First-principles data

PBE0-D3(BJ) run on gaseous S(NMe2)2 finished: d_S-N (central atom-ligand bond) = 1.671 angstrom, IAO charge on the central S = 0.41 e, QTAIM charge on the central S = 0.92 e